First-principles data

- Cu5PdGe5O14(CO4) (P1): r²SCAN+U net magnetic moment 0.00 μB/atom
- ScBiO4 (I4_1md): r²SCAN+rVV10 net magnetic moment 0.00 μB/atom
- BeZnF4 (Pnma): r2SCAN net magnetic moment 0.00 μB/atom
- Mo2Ga3La3O12 (Ia-3d): r2SCAN net magnetic moment 0.00 μB/atom
- Cr6Al4Zn2Te15 (P31m): r²SCAN+rVV10 (remark: the magnetic order is undecided) net magnetic moment 0.81 μB/atom
- AuLa5Te4 (C2/m): r²SCAN+rVV10 net magnetic moment 0.00 μB/atom
- Ti6Au2N5 (P4/mmm): r2SCAN (remark: the magnetic order is undecided) net magnetic moment 0.00 μB/atom
- GaPt3Ge5 (P3m1): r2SCAN net magnetic moment 0.00 μB/atom